WSe2 (2H polytype, P63/mmc) containing 6.7×10²⁰ V atoms per cm³ on 4.17% of its W lattice sites (bulk layered crystal, periodic array of neutral dopants, at the undoped r2SCAN+rVV10 lattice, no spin-orbit coupling) was studied in r2SCAN on r2SCAN+rVV10 geometries (remark: not checked against measurements), where its Fermi level below the valence band edge (undoped host with as many holes in rigid bands) equals 0.294 eV and its density of states at the Fermi level (undoped host with as many holes in rigid bands) equals 5.3e+21 per eV per cm³.
SiGe (F-43m) with Be on 3.12% of the Ge sites (7.3×10²⁰ cm⁻³) (ordered alloy, periodic array of neutral dopants, at the undoped r2SCAN lattice, no spin-orbit coupling) was studied in HSE06 on r2SCAN geometries (remark: not checked against measurements), where its Fermi level below the valence band edge (undoped host with as many holes in jellium) equals 0.454 eV.
HfS2 (P-3m1) with N replacing 5.56% of the S atoms, i.e. 1.7×10²¹ N atoms per cm³ (bulk layered crystal, periodic array of neutral dopants, at the undoped r2SCAN+rVV10 lattice, no spin-orbit coupling) was studied in HSE06 on r2SCAN+rVV10 geometries (remark: not checked against measurements), where its Fermi level below the valence band edge (undoped host with as many holes in jellium) equals 0.302 eV.
Within TASK on r2SCAN+rVV10 geometries, Zn-substituted γ-InSe (R3m, 3.12% Zn on the In site, 5.3×10²⁰ cm⁻³) (bulk layered crystal, periodic array of neutral dopants, site beside 3 Se and 1 In (in its layer's lower half, along z), at the undoped r2SCAN+rVV10 lattice, site symmetry 3m, no spin-orbit coupling) (remark: not checked against measurements; another form is close in energy, and other methods may prefer it) is found to have a Fermi level below the valence band edge (undoped host with as many holes in rigid bands) of 0.325 eV and a density of states at the Fermi level (undoped host with as many holes in rigid bands) of 2.8e+21 per eV per cm³.
Within TASK on r2SCAN geometries, GaAlAs2 (P-4m2) with Cd on 6.25% of the Ga sites (6.8×10²⁰ cm⁻³) (ordered alloy, periodic array of neutral dopants, at the undoped r2SCAN lattice, no spin-orbit coupling) (remark: not checked against measurements) is found to have a Fermi level below the valence band edge (undoped host with as many holes in rigid bands) of 0.192 eV and a density of states at the Fermi level (undoped host with as many holes in rigid bands) of 5.7e+21 per eV per cm³.
crystalline AlP (F-43m) containing 6.25 Be_Al impurities per hundred Al sites (1.5×10²¹ cm⁻³) (periodic array of neutral dopants, at the undoped r2SCAN lattice, no spin-orbit coupling) was studied in LAK on r2SCAN geometries (remark: not checked against measurements), where its Fermi level below the valence band edge (undoped host with as many holes in rigid bands) equals 0.206 eV and its density of states at the Fermi level (undoped host with as many holes in rigid bands) equals 1.1e+22 per eV per cm³.
As-site-doped BAs (F-43m) with 5.7×10²⁰ Ge atoms per cm³ (1.56% of that sublattice) (periodic array of neutral dopants, at the undoped r2SCAN lattice, no spin-orbit coupling) was studied in r2SCAN (remark: not checked against measurements), where its Fermi level below the valence band edge (undoped host with as many holes in jellium) equals 0.252 eV.
Within HSE06 on r2SCAN geometries, InAs (F-43m) with Ca on 3.12% of the In sites (5.6×10²⁰ cm⁻³) (periodic array of neutral dopants, at the undoped r2SCAN+rVV10 lattice, no spin-orbit coupling) (remark: not checked against measurements) is found to have a Fermi level below the valence band edge of 0.171 eV and a Fermi level below the conduction band edge of 0.642 eV.
Within HSE06 on r2SCAN geometries, InSb (F-43m) with Ge on 6.25% of the Sb sites (9.0×10²⁰ cm⁻³) (periodic array of neutral dopants, at the undoped r2SCAN+rVV10 lattice, no spin-orbit coupling) (remark: not checked against measurements) is found to have a Fermi level below the valence band edge (undoped host with as many holes in rigid bands) of 0.313 eV and a density of states at the Fermi level (undoped host with as many holes in rigid bands) of 4.7e+21 per eV per cm³.
crystalline AlSb (F-43m) containing 6.25 Cd_Al impurities per hundred Al sites (1.1×10²¹ cm⁻³) (periodic array of neutral dopants, at the undoped r2SCAN+rVV10 lattice, no spin-orbit coupling) was studied in LAK on r2SCAN geometries (remark: not checked against measurements), where its Fermi level below the valence band edge equals 0.242 eV and its Fermi level below the conduction band edge equals 1.795 eV.